Calculated properties

r2SCAN meta-GGA predicts that an O atom (bonded to 3 In and 1 Ga; 3.21 Å from the defect) at an O vacancy holding one H (charge -1; as H on metal; the missing O was bonded to 3 In and 1 Ga; nearest metals Ga at 1.9 Å, In at 2.6 Å, In at 2.7 Å, In at 3.1 Å and Ga at 3.2 Å) in low-density amorphous InGaZnO4 (5.53 g/cm³) (remark: not checked against measurements; a learned potential made the glass; metals trap two of the electrons, and in HSE06 such forms are almost never as stable as charge +1; includes a lasting rearrangement of the glass; without the cell's charged background, about 0.2 eV higher per unit of positive charge; with the core hole its sign may differ) has an initial-state oxygen 1s core-electron binding energy minus its mean value in the film without defects of -0.25 eV and an initial-state O 1s core-level binding energy shift relative to the same atom in the defect-free structure of -0.16 eV.

ωB97X-V gives the reactant adduct in the vapor-phase ligand-exchange step MoOF4 + AlH(CH3)2 → MoH(O)F3 + Al(CH3)2F (multiplicity: singlet) a r(Al–F) for the bond made in the reaction of 1.88 Å and a Mayer bond order (MBO) of the Al–F bond created during the reaction of 0.45.

ωB97M-V/SMD//B3LYP-D4 predicts that the intermediate in the aqueous cleavage of the Zn-O bond of Zn(OH)(H2O)2-OZn(OH)(H2O)2 (a cluster model of an oxide of In, Ga, Zn or Sn, such as IGZO or ITO) by HF with H3O⁺ (3 further explicit waters, etchant at 1 mol/L, its parts already together, a path on which the metal first binds the new group; at this point: with the bond whole and a new group other than water on the metal) has a Zn-O WBO (bond to leaving group) of 0.16, a q_IAO(central Zn) of 1.56 e, a leaving-oxygen IAO charge of -1.10 e and a bond order (Wiberg) of the new Zn–F linkage of 0.17.

RPBE//r²SCAN+rVV10 predicts that the reaction H* + H* → H2(g) (recombinative desorption) at the two atoms of one dimer (Si-H and Si-H) on otherwise clean 2×1-reconstructed Si(001) with one Sb atom at the closest like top site that shares no bond with the site (in-plane supercell area 2.36 nm²) (remark: not checked against measurements) has an E_rxn to fully separated products of 1.72 eV, a reaction energy ΔE before by-product desorption, products adsorbed of 1.75 eV and an E_des of the gaseous product of -0.03 eV.

r2SCAN meta-GGA gives arsenic substituted for silicon at the (114)[1-10] symmetrical tilt grain boundary in C11b-structured MoSi2 (substituted for Si where the boundary is most open, one solute atom per 0.81 nm² of grain boundary) (remark: not checked against measurements) an energy change on moving the solute from a substitutional site in bulk MoSi2 to the segregation site of -0.42 eV.

transition-state theory on HSE06-D3(BJ)//r²SCAN+rVV10 gives the reaction PH2(tBu) → PH(tBu)* + H* (opening one of the surface's Si-Si bonds; PH2(tBu) = (tert-butyl)phosphine) on Si(100)-(2×1):Cl with one Cl per dimer atom (1.18 nm² supercell, gas pressure 10 Pa) (remark: r2SCAN+rVV10 missed its lab check on sticking probabilities; with estimated vibrations) a log10[k(250 °C)/s⁻¹] for the adsorbed precursor state reacting of -2.2.

HSE06-D3//r²SCAN+rVV10 predicts that tBuOH adsorbed on fluorinated α-Al2O3(0001), with 15.3 bridging F per nm² (coverage 0.73 per nm², intact) (remark: not checked against measurements) has an adsorption energy, negative when adsorption is favourable of -0.37 eV.

DFT (PBEsol) predicts that the Σ11 (7 7 10)/(1 1 14)[1-10] asymmetric tilt grain boundary in bcc W (remark: not checked against measurements) has a work of separation of the interface of 5.54 J m⁻².

HSE06+rVV10 on r²SCAN+rVV10 geometries gives Hf adatom on free-standing 1L 1H-WS2 with a V_W + 3V_S defect complex of adjacent sites, cut from the upper face (remark: the same calculation in r2SCAN+rVV10 missed its lab check) a binding energy at the most stable site, relative to the free atom (positive = bound) of 9.06 eV and an energy of the most strongly bound site measured from the adatom state on the pristine sheet of -7.07 eV.

scalar-relativistic CCSD(T) predicts that the strontium–indium neutral-atom pair in isolation (state: lowest found, energy reference: free atoms) (remark: not checked against measurements) has a potential energy of interaction with the atoms 1.5 Å apart of 34.68 eV, a potential energy of interaction with the atoms 1.6 Å apart of 24.77 eV, a potential energy of interaction with the atoms 1.8 Å apart of 12.96 eV, a potential energy of interaction with the atoms 2 Å apart of 6.895 eV, a potential energy of interaction with the atoms 2.2 Å apart of 3.620 eV and a potential energy of interaction with the atoms 2.4 Å apart of 1.822 eV.

r²SCAN+rVV10 gives a C atom (in C3H7Cl2Si; bonded to 2 H, C and Si) of reacted Si(nPr)Cl3 (split into C3H7Cl2Si (on Ti) and Cl (on Ti)) on clean (100)-oriented TiN surface (adsorbate coverage of 0.86 per nm²) (remark: other products may be lower) a C-H bond distance of 1.09 Å, a C–C bond length of 1.54 Å, a C-Si bond distance of 1.88 Å and a vertical position with respect to the top non-H surface atom prior to adsorption of 4.2 Å.

r²SCAN+rVV10//rev-vdW-DF2 gives CH3CH(C)NC(CH3)N* → CH3C(N)N* + CH3CHC* on Co(0001) (remark: not checked against measurements) a reaction energy with each species adsorbed separately of -0.38 eV.

r2SCAN meta-GGA gives a free-standing 3.13 nm thick (100) film of RuAl in Pm-3m (21 atomic layers, both faces Al-terminated, 300 K, current along [010]) (remark: not checked against measurements) a ballistic electrical conductance per unit width with a rigid -0.2 eV shift of the Fermi level of 51.5 G₀/nm, a ballistic electrical conductance per unit width with a rigid -0.1 eV shift of the Fermi level of 47.6 G₀/nm, a ballistic electrical conductance per unit width with a rigid +0.1 eV shift of the Fermi level of 40.0 G₀/nm and a ballistic electrical conductance per unit width with a rigid +0.2 eV shift of the Fermi level of 35.0 G₀/nm.

transition-state theory on r²SCAN+rVV10 gives the reaction Si-N + HF → Si-F + H-N of one molecule with one Si-N bond in amorphous Hf2Si2O5N2 network (for one typical Si–N bond of length 1.7 Å, Si bound to 2 O and 2 N, departing N bound to 3 Si, Si–N–Si angles of 122° and 123° to this bond) (remark: not checked against measurements; a learned potential made the glass; other bonds change too; may be several orders of magnitude too high; the search is unsure in glasses with a metal; includes the molecule's move from another atom, where it may react more easily; the attacked bond doesn't fully break; a higher saddle may lie on the way; no tunnelling or back reaction) a base-10 logarithm of the unimolecular rate constant in s⁻¹ for reaction of the pre-reactive complex at 25 °C of -17.5.

r²SCAN+rVV10 predicts that the reaction O-H* + Hf(NMe2)4 → O-Hf(NMe2)3* + HNMe2 (Hf(NMe2)4 = tetrakis(dimethylamido)hafnium) at a full inhibitor layer of (dimethylamino)trimethylsilane (bound by SiMe3(NMe2) + H* → SiC3H9* + C2H7N; 2.7 per nm²) on amorphous WO3 slab with a surface OH density of 4.1 per nm², modeling the native oxide on tungsten (in-plane cell area 1.46 nm²) (remark: not checked against measurements; a surface atom is drawn up, over an unknown barrier; from a constrained structure, not a true saddle; one patch of a glass that a learned potential made; the true top may be higher) has an ETS relative to the separated reactants of 2.61 eV, a transition-state energy relative to the adsorbed state of 3.29 eV and a transition-state destabilization by the inhibitor (positive if raised), inhibited minus uninhibited surface at their respective best sites of 4.01 eV.

r²SCAN+rVV10 gives a gain peak (mostly the Ge-H stretch of GeH bonded to three Ge) in the infrared difference spectrum (after less before, reacting groups only, field normal to the surface, 20 cm-1 line width) of the step PH3(g) → PH2* + H* (at two bonded surface atoms (bare Ge and bare Ge)) on otherwise hydrogen-covered germanium (110) face (1.4 nm² per periodic cell) (remark: the product may have lower forms) a band position (harmonic approximation) of 2047 cm⁻¹.

r²SCAN + a Boltzmann size-effect model predicts that C15 LuAl2 ((001) surface orientation, [110] transport direction, no grain boundaries, purely diffuse surface scattering) (remark: not checked against measurements; its bulk resistivity comes from a calculation that missed its lab check) has a square-wire resistivity at 295 K and 5 nm linewidth of 49.0 μΩ cm, a square-wire resistivity at 295 K and 10 nm linewidth of 34.6 μΩ cm and a square-wire resistivity at 295 K and 20 nm linewidth of 27.4 μΩ cm.

ωB97M-V/SMD//B3LYP-D4 with no outer waters predicts that the aqueous conversion of [TiO(CH4N2O)(OH)2(H2O)2] (distorted octahedral, singlet, ligand bound by 1 carbonyl O) to [Ti(CH4N2O)(OH)4] (trigonal bipyramidal, singlet, ligand bound by 1 carbonyl O) (balanced by liquid water; ligand, in any protonation state: urea) (remark: not checked against measurements) has a ΔG° at 25 °C of -12.4 kJ/mol.

PBEsol (partly with r²SCAN force constants) + T-matrix and Boltzmann transport gives Al on the C site in 4H-SiC in #186 (hexagonal C position in the 4H lattice, charge q = +1, 2 unpaired e⁻, free-carrier scattering omitted, defects at 1E20/cm3) (remark: the same calculation in r2SCAN missed its lab check on dopants that give free carriers; the defect's scattering is probably a little low; leaves out scattering by the defect's spin or reorientation; from a small supercell, whose images affect the defect strongly; sensitive to a small gap between the defect's levels) a mean phonon-defect scattering rate at 2 THz (force-constant perturbation only) of 1.3 ns⁻¹, a mean phonon-defect scattering rate at 3 THz (force-constant perturbation only) of 8.0 ns⁻¹, a mean phonon-defect scattering rate at 4 THz (force-constant perturbation only) of 42 ns⁻¹, a mean phonon-defect scattering rate at 6 THz (force-constant perturbation only) of 250 ns⁻¹, a mean phonon-defect scattering rate at 8 THz (force-constant perturbation only) of 220 ns⁻¹ and a mean phonon-defect scattering rate at 12 THz (force-constant perturbation only) of 130 ns⁻¹.

PBEsol ΔSCF on r²SCAN+rVV10 geometries predicts that an S atom (bonded to 2 H, and to 2 Ru of the surface) of intact adsorbed H2S on clean Ru(0001) (adsorbate coverage of 0.99 per nm²) (remark: at best metastable, as a reacted form is lower) has a S 2p3/2 BE (vs. EF, one-point calibration to experiment) of 164.15 eV.

a collision-limit estimate on CCSD(T)//PBE0-D3(BJ) predicts that the gas-phase reaction Mo(C4H6)(CO)4 → Mo(CO)4 + butadiene (C4H6: butadiene) (remark: not checked against measurements) has a log10 k∞ (s⁻¹), upper bound, 200 °C of -4.2, a log10 k∞ (s⁻¹), upper bound, 300 °C of -0.1 and a log10 k∞ (s⁻¹), upper bound, 400 °C of 2.9.

r²SCAN+rVV10 predicts that the reaction Ru(tmm)(CO)3 → Ru(tmm)(CO)2* + CO (Ru(tmm)(CO)3 = tricarbonyl(trimethylenemethane)ruthenium) at a full inhibitor layer of benzotriazole (bound by benzotriazole + NH2* → C6H4N3* + NH3; 3.4 per nm²), less one molecule per cell, on amorphous Si3N4 with 4.3×10¹⁴ cm⁻² NH2 and 4.3×10¹⁴ cm⁻² NH (in-plane cell area 1.16 nm²) (remark: not checked against measurements; its edge-sharing tetrahedra may be unusually reactive; one patch of a glass that a learned potential made; the slab has a lower form) has a final-state energy with products adsorbed, relative to reactants at infinite separation of 0.55 eV and a ΔEr for non-interacting reactants going to non-interacting products of 0.70 eV.

HISS predicts that a Li interstitial in alpha-quartz SiO2 in #154 (N↑ − N↓ equivalent to 1 μB at q = 0 and 0 μB at q = -1) (remark: one charge is never the lowest (negative U); such values missed their lab check) has a Franck–Condon energy EFC in final charge state 0, from the ground-state geometry of initial charge state -1 of 2.31 eV and a Franck–Condon energy EFC in final charge state -1, from the ground-state geometry of initial charge state 0 of 2.79 eV.

optB88-vdW gives SiHCl3 adsorbed on bare C54-TiSi2(001) (coverage 0.64 per nm², intact) (remark: the thin slab distorts; the surface is metastable, as it has a lower form; at best metastable, as a reacted form is lower in r2SCAN+rVV10) a shortest interfacial Cl-Ti bond, adsorbate Cl to substrate Ti of 2.74 Å.

LC-ωPBE-D3(BJ)/SMD//B3LYP-D4 with no outer waters and a literature proton hydration energy gives the reaction [Ti(OH)(H2O)5]³⁺ ⇌ [TiO(H2O)5]²⁺ + H⁺ in aqueous solution (remark: the same calculation in ωB97M-V/SMD missed its lab check; the method's mean absolute error on like measurements is 4.1 log units) a dissociation constant (pKa, 25 °C) of -16.3.

r²SCAN+rVV10 predicts that a wurtzite Al0.67Sc0.33N(0001) capacitor with Ru(0001) electrodes under short-circuit boundary conditions (8 cation layers thick, ordered alloy with zigzag minority-cation chains, hcp Ru strained to match the film, single domain, abrupt interfaces) (remark: not checked against measurements) has a minimum principal strain of the electrode matched to the film (tensile positive) of 0.3 % and a first principal strain ε1 of the electrode lattice-matched to the film (tension positive) of 0.8 %.

r²SCAN+rVV10 gives Mo(CO)6 adsorbed on amorphous MoO3 with 4.1 × 10¹⁴ OH/cm² (model of Mo native oxide) (in-plane cell area 1.46 nm²) (remark: one patch of a glass that a learned potential made) a nearest-neighbor distance from the molecule's O to surface H of 2.12 Å and a net Bader charge on the adsorbed molecule of 0.02 e.

HSE06 on r²SCAN geometries gives an O atom (neighbours Ga at 1.93 Å (which has 5 O), Zn at 1.98 Å (4 O), In at 2.25 Å (5 O), In at 2.37 Å (5 O); 2.55 Å from the defect) at an O vacancy (charge 0; the missing O was bonded to 1 In, 1 Ga and 1 Zn; nearest metals Ga at 1.4 Å, In at 1.8 Å, Zn at 2.0 Å, In at 3.6 Å and In at 3.8 Å) in amorphous indium gallium zinc oxide with an atomic ratio of In:Ga:Zn = 2:1:1 (remark: such values missed their lab check; a learned potential made the glass; the sign means little, as η is near 1) a NQCC C_Q for ¹⁷O of -3.57 MHz and an electric field gradient asymmetry parameter of 0.93.

DD-RSH-CAM predicts that P on the O site in tetragonal perovskite TiPbO3 (1b site, CN = 1 (Ti), d_avg = 1.76 Å) (remark: a lower state may be missing; this method missed its lab check) has a highest stable charge q of 7 e.

PBEsol on r²SCAN geometries gives an added Ru atom in a-HfSiO4 (charge +3, Fermi level at the gap centre, ⟨lowest-energy site⟩ averaged over the simulation cells) (remark: not checked against measurements; a learned potential made the glass) an E_sol vs. bulk Ru of 4.73 eV and an E_sol (ref. free Ru atom) of -3.04 eV.

r²SCAN ΔSCF predicts that a F interstitial in baddeleyite (ZrO2) (charge -1, atom: Zr with 7 O at 2.07 to 2.36 Å and 1 F at 2.44 Å, 2.4 Å from the defect) (remark: such values missed their lab check, which had only other elements) has a Zr 3d core-level shift (CLS) referenced to the ideal bulk crystal of 0.11 eV, an initial-state contribution to the Zr 3d core-level shift relative to the perfect crystal of 0.18 eV and a core-hole screening component of the zirconium 3d XPS chemical shift vs. the defect-free crystal of -0.07 eV.

HSE06 ΔSCF gives a C atom (bonded to 1 H at 1.11 Å and 3 Si at 1.90 to 1.91 Å; bonded to the added H; 3.6 Å into the 4H-SiC from the interface at the Si face (0001) of 4H-SiC) at interstitial H (charge +1; 4.5 Å into the 4H-SiC from the interface at the Si face (0001) of 4H-SiC) in a stack of 4H-SiC/SiO2 heterostructure formed on the polar faces (remark: atoms' shifts narrowly missed their lab check; one small model of the interface) a shift in the carbon 1s core-electron binding energy from its mean inside the pristine 4H-SiC of 1.30 eV.